Calculated properties

- Ti<sub>2</sub>Ru<sub>3</sub>Ir<sub>3</sub>Al<sub>4</sub> (space group Imm2), neutral missing ruthenium atom (V<sub>Ru</sub>) (site 2 of 3), 24-atom host supercell, chemical potentials taken from the elemental phases: HSE06 (remark: doubtful: it includes the strain energy of another functional's geometry) formation energy 2.74 eV
- TaWMo2Se8 (space group Imm2), Ga substituting for Mo, 1 in 4: r2SCAN+D3(BJ) lattice constant a 3.391 Å, lattice constant b 25.70 Å, lattice constant c 5.890 Å, change in volume per atom 2.681 %
- Ga5Ge (space group Cmmm): SevenNet-0 (machine-learned potential) (remark: without LO-TO splitting) highest zone-center phonon frequency 108 cm-1
- Zr4MnRh3 (space group P4/mmm), (110) surface, 9.1 Å film: r2SCAN (remark: doubtful) density of states within about 0.2 eV of the Fermi level 0.580 states/eV per atom
- RuCo2Cu (space group I-4m2), (100) surface, 7.0 Å film: PBEsol net magnetic moment 1.08 μB/atom
- Ba<sub>2</sub>AgIn<sub>7</sub> (space group P-4m2), neutral missing indium atom (V<sub>In</sub>) (site 1 of 5), 30-atom host supercell, chemical potentials taken from the elemental phases: r2SCAN formation energy 1.01 eV
- LaSc<sub>2</sub>Al<sub>2</sub> (100) (space group P4/mbm), 4.3 Å thick film: r2SCAN surface energy 1.37 J/m2
- Y2PtIn (space group P4/mmm): PET-OMat-S (machine-learned potential) volume 24.1 Å³/atom
- SrAl (space group P63/mmc), (10-10) surface, 7.7 Å film: r2SCAN calculated band gap 0.00 eV
- In5AsSb4 (space group I-4), (100) surface, 10.2 Å film: WC (remark: doubtful: the cells may differ in a second way, such as a distortion that only some of them made, so their differences needn't come from the stated change) electron affinity 3.86 eV
- Au<sub>7</sub>Ag<sub>2</sub> (space group P-31m): SevenNet-l3i5 (machine-learned potential) elastic constant C44 9.79 GPa, Poisson's ratio (Hill average) 0.445, longitudinal speed of sound in a polycrystal 2.964 km/s, transverse speed of sound in a polycrystal 0.934 km/s, elastic Debye temperature 120.6 K
- PtCu<sub>2</sub>Al (010) (space group C2/m), 6.9 Å thick film: r2SCAN surface energy 1.97 J/m2
- MoFePtNi, (100) film, about 7 Å thick: PBEsol net magnetic moment 0.47 μB/atom
- MnFe<sub>2</sub>Al (space group I4/mmm), zinc substitutional on aluminum (Zn<sub>Al</sub>), 1/8 substitution: optPBE-vdW (remark: doubtful) net spin moment of the cell 0.332 μB, largest spin moment on one atom 2.128 μB
- rock-salt AgBr (space group Fm-3m), (001) surface, 14.2 Å film: r2SCAN mean distance to the nearest neighbour 2.857 Å, distance between the film's outermost nuclei 11.76 Å, shortest distance between two atoms 2.806 Å
- Ba<sub>3</sub>Al<sub>2</sub>O<sub>6</sub> (space group I4/mmm): r2SCANh calculated band gap 2.74 eV